DFT results

Crystal & System & Functional & Remark & Minimum Ru-Al distance [Å] & Minimum Ru-Sc distance [Å] & Bader charge on the ruthenium solute [e] & Grain boundary expansion relative to the clean boundary, measured along the boundary normal [Å] \\
\hline
substitutional Ru on the Al sublattice at the Σ11 (113)[1-10] symmetric tilt boundary in L12 Al3Sc & GB solute coverage = 0.9 atoms nm⁻² & r²SCAN & the solute's site lies off the boundary plane & 2.68 & 2.90 & -2.55 & -0.02 \\